First-principles data

With r2SCAN, we obtain for an In atom (bonded to 6 O at 2.09 to 2.55 Å) in amorphous In-Zn oxide (In:Zn = 2:1) (defect-free, quenched sample 7) (remark: such values missed their lab check, which had only other elements; a learned potential made the glass; the sign means little, as η is near 1) a quadrupole coupling constant C_Q of ¹¹⁵In of -163 MHz and a quadrupolar asymmetry of 0.91. With r2SCAN, we obtain for an In atom (neighbours O at 2.10, 2.16, 2.16, 2.45 and 2.47 Å; H at 1.83 Å; nearest metal Zn at 3.03 Å; 1.83 Å from the defect) at an O vacancy holding two H (charge 0; as two H on metals; the missing O was bonded to 4 In; nearest metals In at 2.2 Å, In at 2.3 Å, In at 2.4 Å, In at 2.8 Å and Zn at 3.0 Å) in amorphous In-Ga-Zn-O (In:Ga:Zn = 2:1:3) (remark: such values missed their lab check, which had only other elements; a learned potential made the glass) a quadrupole coupling constant C_Q of ¹¹⁵In of 218 MHz and a quadrupolar asymmetry of 0.74. Calculations on an In atom (with a share of the trapped electrons; neighbours O at 2.12, 2.15 and 2.18 Å; nearest metal Zn at 2.76 Å; 1.23 Å from the defect) at an O vacancy (charge 0; the missing O was bonded to 2 In and 1 Zn; nearest metals In at 1.2 Å, In at 2.1 Å, Zn at 2.2 Å, Zn at 3.1 Å and In at 3.4 Å) in amorphous ternary oxide containing indium and zinc in a mole ratio of 5 to 1 with HSE06 on r2SCAN geometries (remark: such values missed their lab check, which had only other elements; a learned potential made the glass) yield a quadrupole coupling constant C_Q of ¹¹⁵In of 206 MHz and a quadrupolar asymmetry of 0.07. With r2SCAN, we obtain for an In atom (bonded to 6 O; 3.22 Å from the defect) at interstitial H (charge -1; as a hydroxyl; nearest metals In at 2.4 Å, In at 2.6 Å, Zn at 2.6 Å, Zn at 2.8 Å and Ga at 2.9 Å) in non-crystalline InGaZnO$_4$ formed by cooling at 270 kelvin per picosecond (remark: such values missed their lab check, which had only other elements; a learned potential made the glass; it may ionize in a larger cell; metals trap two of the electrons, and in HSE06 such forms are almost never as stable as charge +1; includes a lasting rearrangement of the glass) a quadrupole coupling constant C_Q of ¹¹⁵In of 277 MHz and a quadrupolar asymmetry of 0.72. With LAK on r2SCAN geometries, we obtain for an In atom (bonded to 4 O; 3.06 Å from the defect) at interstitial H (charge +1; as a hydroxyl; nearest metals In at 2.5 Å, Ga at 2.5 Å, Zn at 2.9 Å, In at 2.9 Å and In at 3.1 Å) in amorphous In-Ga-Zn-O (In:Ga:Zn = 5:1:3) (remark: such values missed their lab check, which had only other elements; a learned potential made the glass; includes a lasting rearrangement of the glass) a quadrupole coupling constant C_Q of ¹¹⁵In of 250 MHz. Calculations on an In atom (bonded to 5 O; 3.81 Å from the defect) at interstitial H (charge +1; as a hydroxyl; nearest metals Zn at 2.5 Å, Zn at 2.5 Å, Zn at 2.5 Å, Zn at 2.6 Å and Zn at 2.8 Å) in amorphous In-Ga-Zn-O (In:Ga:Zn = 5:1:6) with LAK on r2SCAN geometries (remark: such values missed their lab check, which had only other elements; a learned potential made the glass; includes a lasting rearrangement of the glass) yield a quadrupole coupling constant C_Q of ¹¹⁵In of 183 MHz. Calculations on an In atom (bonded to 5 O at 2.07 to 2.29 Å) in amorphous In-Ga-Zn-O (In:Ga:Zn = 1:2:1) (quenched structure 8, no defects) with HSE06 on r2SCAN geometries (remark: such values missed their lab check, which had only other elements; a learned potential made the glass) yield a quadrupole coupling constant C_Q of ¹¹⁵In of 392 MHz. Calculations on an In atom (bonded to 5 O; to 6 O without the defect; 2.18 Å from the defect) at an O vacancy with one H 2.8 Å away (charge -1; as H on metal; the missing O was bonded to 2 In and 2 Ga; the metals nearest to the vacant site are In at 1.8 Å, Ga at 1.9 Å, In at 2.2 Å, Ga at 2.5 Å and Ga at 3.6 Å) in amorphous In-Ga oxide (In:Ga = 2:1) with HSE06 on r2SCAN geometries (remark: such values missed their lab check, which had only other elements; a learned potential made the glass; metals trap two of the electrons, and in HSE06 such forms are almost never as stable as charge +1; includes a lasting rearrangement of the glass; the sign means little, as η is near 1) yield a quadrupole coupling constant C_Q of ¹¹⁵In of -191 MHz. Calculations on an In atom (bonded to 5 O; 3.01 Å from the defect) at an O vacancy holding one H (charge -1; as H on metal; the missing O was bonded to 1 Ga and 2 Zn; nearest metals Zn at 1.6 Å, Ga at 1.7 Å, Zn at 2.1 Å, Zn at 3.2 Å and Ga at 3.3 Å) in amorphous In-Ga-Zn-O (In:Ga:Zn = 1:1:2) with HSE06 on r2SCAN geometries (remark: such values missed their lab check, which had only other elements; a learned potential made the glass; it may ionize in a larger cell; metals trap two of the electrons, and in HSE06 such forms are almost never as stable as charge +1) yield a quadrupole coupling constant C_Q of ¹¹⁵In of -115 MHz. Calculations on an In atom (bonded to 5 O at 2.07 to 2.33 Å) in amorphous In-Ga-Zn-O (In:Ga:Zn = 4:1:1) (quenched structure 7, no defects) with r2SCAN (remark: such values missed their lab check, which had only other elements; a learned potential made the glass) yield a quadrupole coupling constant C_Q of ¹¹⁵In of 81 MHz and a quadrupolar asymmetry of 0.24. Calculations on an In atom (bonded to 5 O; 3.75 Å from the defect) at an O vacancy (charge 0; the missing O was bonded to 2 In and 2 Ga; nearest metals Ga at 1.3 Å, In at 1.9 Å, In at 2.2 Å, Ga at 2.6 Å and Ga at 3.6 Å) in amorphous ternary oxide containing indium and gallium in a mole ratio of 1 to 1 with r2SCAN (remark: such values missed their lab check, which had only other elements; a learned potential made the glass) yield a quadrupole coupling constant C_Q of ¹¹⁵In of 364 MHz and a quadrupolar asymmetry of 0.46. With r2SCAN, we obtain for an In atom (bonded to 5 O at 2.07 to 2.37 Å) in amorphous In$_2$O$_3$ (quenched structure 5, no defects) (remark: such values missed their lab check, which had only other elements; a learned potential made the glass) a quadrupole coupling constant C_Q of ¹¹⁵In of -203 MHz and a quadrupolar asymmetry of 0.38. With HSE06 on r2SCAN geometries, we obtain for an In atom (bonded to 5 O and 1 H; to 6 O without the defect; 2.04 Å from the defect) at an O vacancy holding two H (charge +2; as one H on metal and a hydroxyl; the missing O was bonded to 1 In, 1 Ga and 1 Zn; nearest metals Ga at 2.0 Å, In at 2.2 Å, Zn at 2.2 Å, Ga at 3.2 Å and Ga at 3.8 Å) in amorphous In-Ga-Zn oxide (In:Ga:Zn = 1:4:1) (remark: such values missed their lab check, which had only other elements; a learned potential made the glass) a quadrupole coupling constant C_Q of ¹¹⁵In of -309 MHz. With r2SCAN, we obtain for an In atom (bonded to 6 O; 3.83 Å from the defect) at interstitial H (charge -1; as H on metal; nearest metals Ga at 1.5 Å, In at 2.3 Å, Ga at 3.4 Å, Ga at 3.7 Å and Zn at 3.8 Å) in amorphous In-Ga-Zn-O (In:Ga:Zn = 3:2:1) (remark: such values missed their lab check, which had only other elements; a learned potential made the glass; usually not the lowest form at this charge; includes a lasting rearrangement of the glass) a quadrupole coupling constant C_Q of ¹¹⁵In of 397 MHz and a quadrupolar asymmetry of 0.45. With HSE06 on r2SCAN geometries, we obtain for an In atom (with a share of the trapped electrons; neighbours O at 2.14, 2.20 and 2.27 Å; nearest metal In at 2.84 Å; 3.62 Å from the defect) at interstitial H (charge -1; as a hydroxyl; nearest metals Zn at 2.5 Å, In at 2.7 Å, In at 2.8 Å, In at 3.0 Å and Zn at 3.1 Å) in amorphous In-Ga-Zn oxide (In:Ga:Zn = 2:1:2) (remark: such values missed their lab check, which had only other elements; a learned potential made the glass; metals trap two of the electrons, and in HSE06 such forms are almost never as stable as charge +1; includes a lasting rearrangement of the glass) a quadrupole coupling constant C_Q of ¹¹⁵In of -326 MHz and a quadrupolar asymmetry of 0.65. Calculations on an In atom (bonded to 6 O; 2.73 Å from the defect) at an O vacancy holding two H (charge +2; as one H on metal and a hydroxyl; the missing O was bonded to 3 In and 1 Ga; nearest metals In at 2.1 Å, Ga at 2.2 Å, In at 2.2 Å, In at 2.5 Å and In at 3.4 Å) in amorphous ternary oxide containing indium and gallium in a mole ratio of 3 to 1 with HSE06 on r2SCAN geometries (remark: such values missed their lab check, which had only other elements; a learned potential made the glass; the sign means little, as η is near 1) yield a quadrupole coupling constant C_Q of ¹¹⁵In of 201 MHz. With HSE06 on r2SCAN geometries, we obtain for an In atom (bonded to 5 O and 1 H; to 6 O without the defect; 2.08 Å from the defect) at an O vacancy with one H 3.4 Å away (charge -1; as H on metal; the missing O was bonded to 2 In, 1 Ga and 1 Zn; the metals nearest to the vacant site are In at 1.5 Å, In at 1.8 Å, In at 2.6 Å, In at 2.8 Å and Ga at 3.4 Å) in amorphous In-Ga-Zn-O (In:Ga:Zn = 2:3:1) (remark: such values missed their lab check, which had only other elements; a learned potential made the glass; metals trap two of the electrons, and in HSE06 such forms are almost never as stable as charge +1) a quadrupole coupling constant C_Q of ¹¹⁵In of 224 MHz. With r2SCAN, we obtain for an In atom (bonded to 5 O at 2.00 to 2.23 Å) in amorphous In-Ga-Zn-O (In:Ga:Zn = 3:1:1) (quenched structure 6, no defects) (remark: such values missed their lab check, which had only other elements; a learned potential made the glass) a quadrupole coupling constant C_Q of ¹¹⁵In of -278 MHz and a quadrupolar asymmetry of 0.62. With HSE06 on r2SCAN geometries, we obtain for an In atom (bonded to 5 O; to 6 O without the defect; 2.56 Å from the defect) at an O vacancy (charge +2; the missing O was bonded to 1 In and 3 Zn; nearest metals Zn at 2.0 Å, Zn at 2.2 Å, Zn at 2.5 Å, In at 2.6 Å and In at 3.3 Å) in amorphous In-Zn oxide (In:Zn = 1:5) (remark: such values missed their lab check, which had only other elements; a learned potential made the glass; the sign means little, as η is near 1) a quadrupole coupling constant C_Q of ¹¹⁵In of -160 MHz. With r2SCAN, we obtain for an In atom (bonded to 5 O; 2.71 Å from the defect) at interstitial H (charge +1; as a hydroxyl; nearest metals Ga at 2.4 Å, In at 2.6 Å, In at 2.7 Å, In at 3.0 Å and Ga at 3.1 Å) in amorphous ternary oxide containing indium and gallium in a mole ratio of 1 to 2 (remark: such values missed their lab check, which had only other elements; a learned potential made the glass) a quadrupole coupling constant C_Q of ¹¹⁵In of 200 MHz and a quadrupolar asymmetry of 0.67. With r2SCAN, we obtain for an In atom (neighbours O at 2.14, 2.16, 2.16, 2.18 and 2.20 Å; H at 1.92 Å; nearest metal Zn at 2.86 Å; 1.92 Å from the defect) at an O vacancy holding one H (charge +1; as H on metal; the missing O was bonded to 3 In and 1 Zn; nearest metals In at 2.0 Å, Zn at 2.0 Å, In at 2.3 Å, In at 2.4 Å and Ga at 3.2 Å) in amorphous In-Ga-Zn oxide (In:Ga:Zn = 2:1:1) (remark: such values missed their lab check, which had only other elements; a learned potential made the glass; the sign means little, as η is near 1) a quadrupole coupling constant C_Q of ¹¹⁵In of 111 MHz and a quadrupolar asymmetry of 0.97. With HSE06 on r2SCAN geometries, we obtain for an In atom (bonded to 5 O; 3.57 Å from the defect) at interstitial H (charge +1; as a hydroxyl; nearest metals In at 2.5 Å, In at 2.6 Å, In at 2.6 Å, In at 2.8 Å and In at 3.1 Å) in amorphous In-Ga-Zn oxide (In:Ga:Zn = 10:1:1) (remark: such values missed their lab check, which had only other elements; a learned potential made the glass; includes a lasting rearrangement of the glass) a quadrupole coupling constant C_Q of ¹¹⁵In of 181 MHz. Calculations on an In atom (bonded to 5 O; 3.42 Å from the defect) at interstitial H (charge -1; as a hydroxyl; nearest metals Zn at 2.3 Å, Zn at 2.5 Å, In at 2.8 Å, Zn at 3.3 Å and In at 3.3 Å) in amorphous ternary oxide containing indium and zinc in a mole ratio of 1 to 1 with r2SCAN (remark: such values missed their lab check, which had only other elements; a learned potential made the glass; it may ionize in a larger cell; metals trap two of the electrons, and in HSE06 such forms are almost never as stable as charge +1) yield a quadrupole coupling constant C_Q of ¹¹⁵In of 277 MHz and a quadrupolar asymmetry of 0.16. With r2SCAN, we obtain for an In atom (neighbours O at 2.03, 2.07, 2.19, 2.22 and 2.27 Å; nearest metal Ga at 3.05 Å; 2.29 Å from the defect) at an O vacancy (charge +2; the missing O was bonded to 2 In, 1 Ga and 1 Zn; nearest metals Zn at 2.2 Å, In at 2.3 Å, In at 2.3 Å, Ga at 2.9 Å and Ga at 3.2 Å) in amorphous In-Ga-Zn oxide (In:Ga:Zn = 1:3:2) (remark: such values missed their lab check, which had only other elements; a learned potential made the glass) a quadrupole coupling constant C_Q of ¹¹⁵In of -119 MHz and a quadrupolar asymmetry of 0.46.